Computed values

When CoAu3 [Pm-3m, no. 221] (keeping the CoPt3 lattice) is calculated with HSE06, the Poisson's ratio (Hill average) is 0.498, the longitudinal speed of sound in a polycrystal is 3.842 km/s, the transverse speed of sound in a polycrystal is 0.249 km/s and the elastic Debye temperature is 34.69 K.
We ran vdW-DF-C09 on LaAu5 [F-43m, no. 216] and found that its Poisson's ratio (Hill average) is 0.369, its longitudinal speed of sound in a polycrystal is 3.660 km/s, its transverse speed of sound in a polycrystal is 1.668 km/s and its elastic Debye temperature is 207.4 K.
When Nb6FeRh [Pm-3, no. 200] is calculated with BEEF-vdW, the Poisson's ratio (Hill average) is 0.317, the longitudinal speed of sound in a polycrystal is 5.878 km/s, the transverse speed of sound in a polycrystal is 3.042 km/s and the elastic Debye temperature is 395.6 K.
When LiRa2ReO6 [Fm-3m, no. 225] is calculated with GGA-PBEsol, the Poisson's ratio (Hill average) is 0.297, the longitudinal speed of sound in a polycrystal is 4.085 km/s, the transverse speed of sound in a polycrystal is 2.196 km/s and the elastic Debye temperature is 303.6 K.
We ran vdW-DF3-opt1 on pyrite-type SiO2 [Pa-3] and found that its Poisson's ratio (Hill average) is 0.217, its longitudinal speed of sound in a polycrystal is 11.81 km/s, its transverse speed of sound in a polycrystal is 7.099 km/s and its elastic Debye temperature is 1199 K. In experiments on SiO2 (amorphous), the Poisson's ratio is 0.17 (glass). In experiments on SiO2 (amorphous, fused quartz), the longitudinal speed of sound is 5.96 km/s (isotropic glass) and the transverse speed of sound is 3.751 km/s. In experiments on SiO2 (low quartz, P3121), the Debye temperature is 574 K (from elastic constants, from averaged shear and compressional velocities).
We ran GGA-PBEsol on Mg5NbO6 [C2/m, no. 12] and found that its Poisson's ratio (Hill average) is 0.271, its longitudinal speed of sound in a polycrystal is 7.961 km/s, its transverse speed of sound in a polycrystal is 4.465 km/s and its elastic Debye temperature is 692.5 K.
When SrIn2O4 (strontium indate) [R-3m, no. 166] (keeping the SrBi2O4 lattice) is calculated with r2SCAN+D3(BJ), the Poisson's ratio (Hill average) is 0.171.
We ran r²SCAN on La3RuSn [Pm-3m, no. 221] and found that its Poisson's ratio (Hill average) is 0.286, its longitudinal speed of sound in a polycrystal is 3.781 km/s, its transverse speed of sound in a polycrystal is 2.069 km/s and its elastic Debye temperature is 216.2 K.
We ran PBEsol+U+D3(BJ) on Cs2NaInCl6 (cesium sodium indium chloride) [Fm-3m, no. 225] and found that its Poisson's ratio (Hill average) is 0.264, its longitudinal speed of sound in a polycrystal is 3.479 km/s, its transverse speed of sound in a polycrystal is 1.970 km/s and its elastic Debye temperature is 216.0 K.
We ran GGA-PBEsol on Ta (tantalum metal) [Pm-3n, no. 223] and found that its Poisson's ratio (Hill average) is 0.370, its longitudinal speed of sound in a polycrystal is 4.149 km/s, its transverse speed of sound in a polycrystal is 1.887 km/s and its elastic Debye temperature is 241.0 K. Experimentally, Ta (Im-3m) has a longitudinal speed of sound of 4159 m/s, or 4.159 km/s (293 K) and a transverse speed of sound of 2036 m/s (293 K). Experimentally, Ta (body-centered cubic, Im-3m) has a Poisson's ratio of 0.35. Experimentally, Ta (phase not stated) has a Debye temperature of 245 K (100 to 300 K, calorimetric, chosen to fit specific heat at 100-300 K).
We ran r²SCAN on rock-salt YAs [Fm-3m] and found that its Poisson's ratio (Hill average) is 0.215, its longitudinal speed of sound in a polycrystal is 5.369 km/s, its transverse speed of sound in a polycrystal is 3.234 km/s and its elastic Debye temperature is 365.5 K.
We ran GGA-PBEsol on fluorite-type magnesium fluoride and found that its Poisson's ratio (Hill average) is 0.344. Experimentally, MgF2 (P42/mnm) has a Poisson's ratio of 0.27 (polycrystal, hot pressed).
When Hf5Fe4Ga [P4/mmm, no. 123] is calculated with GGA-PBEsol, the Poisson's ratio (Hill average) is 0.331, the longitudinal speed of sound in a polycrystal is 4.447 km/s, the transverse speed of sound in a polycrystal is 2.236 km/s and the elastic Debye temperature is 299.5 K.
When RuPd3 [Pm-3m, no. 221] is calculated with GGA-PBEsol, the Poisson's ratio (Hill average) is 0.317, the longitudinal speed of sound in a polycrystal is 5.487 km/s, the transverse speed of sound in a polycrystal is 2.839 km/s and the elastic Debye temperature is 390.7 K.
We ran r²SCAN on Ba2MnTeO6 [Fm-3m, no. 225] and found that its Poisson's ratio (Hill average) is 0.275, its longitudinal speed of sound in a polycrystal is 5.807 km/s, its transverse speed of sound in a polycrystal is 3.234 km/s and its elastic Debye temperature is 446.1 K.
When LiSrHfNbO6 [F-43m] is calculated with SOGGA11, the Poisson's ratio (Hill average) is 0.266, the longitudinal speed of sound in a polycrystal is 7.127 km/s, the transverse speed of sound in a polycrystal is 4.022 km/s and the elastic Debye temperature is 563.4 K.
When Ba6SnO8 [Fm-3m, no. 225] is calculated with GGA-PBEsol, the Poisson's ratio (Hill average) is 0.296, the longitudinal speed of sound in a polycrystal is 4.717 km/s, the transverse speed of sound in a polycrystal is 2.539 km/s and the elastic Debye temperature is 309.0 K.
We ran GGA-PBEsol on Rb2MgZnF6 [Fm-3m] and found that its Poisson's ratio (Hill average) is 0.272, its longitudinal speed of sound in a polycrystal is 5.328 km/s, its transverse speed of sound in a polycrystal is 2.981 km/s and its elastic Debye temperature is 413.8 K.
When A15 V3Au is calculated with r²SCAN, the Poisson's ratio (Hill average) is 0.324, the longitudinal speed of sound in a polycrystal is 5.573 km/s, the transverse speed of sound in a polycrystal is 2.846 km/s and the elastic Debye temperature is 392.3 K.
We ran GGA-PBEsol on Be3CdS4 [P-43m, no. 215] and found that its Poisson's ratio (Hill average) is 0.294, its longitudinal speed of sound in a polycrystal is 6.470 km/s, its transverse speed of sound in a polycrystal is 3.496 km/s and its elastic Debye temperature is 455.4 K.
When Ba3InO [Pm-3m, no. 221] is calculated with WC, the Poisson's ratio (Hill average) is 0.298, the longitudinal speed of sound in a polycrystal is 3.332 km/s, the transverse speed of sound in a polycrystal is 1.788 km/s and the elastic Debye temperature is 187.4 K.
When RbVN2 [Fd-3m, no. 227] is calculated with GGA-PBEsol, the Poisson's ratio (Hill average) is 0.350, the longitudinal speed of sound in a polycrystal is 6.406 km/s, the transverse speed of sound in a polycrystal is 3.080 km/s and the elastic Debye temperature is 397.6 K.
We ran LDA on KBaAs [F-43m, no. 216] (keeping the KBaSb lattice) and found that its Poisson's ratio (Hill average) is 0.208, its longitudinal speed of sound in a polycrystal is 2.792 km/s, its transverse speed of sound in a polycrystal is 1.696 km/s and its elastic Debye temperature is 159.1 K.
When ScSeO [P-1, no. 2] is calculated with r²SCAN, the Poisson's ratio (Hill average) is 0.152, the transverse speed of sound in a polycrystal is 2.744 km/s and the elastic Debye temperature is 346.3 K.
When CaY2O4 [Fd-3m, no. 227] (keeping the CaLa2O4 lattice) is calculated with r²SCAN, the Poisson's ratio (Hill average) is 0.189, the longitudinal speed of sound in a polycrystal is 5.668 km/s, the transverse speed of sound in a polycrystal is 3.511 km/s and the elastic Debye temperature is 434.7 K.
We ran HSE06 on La4NbAs2Te [P2/m] and found that its Poisson's ratio (Hill average) is 0.308, its longitudinal speed of sound in a polycrystal is 3.813 km/s, its transverse speed of sound in a polycrystal is 2.007 km/s and its elastic Debye temperature is 213.3 K.
When BaAlO3 [Pm-3m] is calculated with r²SCAN, the Poisson's ratio (Hill average) is 0.315, the longitudinal speed of sound in a polycrystal is 6.402 km/s, the transverse speed of sound in a polycrystal is 3.325 km/s and the elastic Debye temperature is 484.7 K.
When KBaSb [F-43m] is calculated with HSE06, the Poisson's ratio (Hill average) is 0.282, the longitudinal speed of sound in a polycrystal is 3.109 km/s, the transverse speed of sound in a polycrystal is 1.714 km/s and the elastic Debye temperature is 158.0 K.
We ran GGA-PBEsol on CaSnS3 [Pm-3m] (at 12 GPa) and found that its Poisson's ratio (Hill average) is 0.349, its longitudinal speed of sound in a polycrystal is 6.455 km/s, its transverse speed of sound in a polycrystal is 3.111 km/s and its elastic Debye temperature is 376.5 K.
When BaTaO3 [Pm-3m, no. 221] is calculated with r²SCAN, the Poisson's ratio (Hill average) is 0.279, the longitudinal speed of sound in a polycrystal is 6.119 km/s, the transverse speed of sound in a polycrystal is 3.389 km/s and the elastic Debye temperature is 469.3 K.
We ran GGA-PBEsol on Ru3GaC [Pm-3m] and found that its Poisson's ratio (Hill average) is 0.289, its longitudinal speed of sound in a polycrystal is 6.705 km/s, its transverse speed of sound in a polycrystal is 3.650 km/s and its elastic Debye temperature is 521.1 K.
When SnNi3S4 [P-43m, no. 215] is calculated with vdW-DF-C09, the Poisson's ratio (Hill average) is 0.306, the longitudinal speed of sound in a polycrystal is 4.607 km/s, the transverse speed of sound in a polycrystal is 2.436 km/s and the elastic Debye temperature is 318.2 K.